DFT results

compound & system & functional & remark & ΔE_seg (reference: most stable solute site in bulk Rh, negative = segregation favored) [eV] \\
\hline
S diffusion along the Σ3(111)[1-10] symmetric tilt GB in fcc Rh & - & r2SCAN & this method missed its lab check & -0.08 \\
diffusion of Pt along the coincidence interface between Rh(111) and Ti-terminated TiN(111) & 16:13 supercell match, relative rotation 13.9°, with the strain (-0.4% and -0.4%) applied to TiN & r2SCAN & this method missed its lab check; an idealized interface; metastable, as the host can rebuild around the defect & -0.32 \\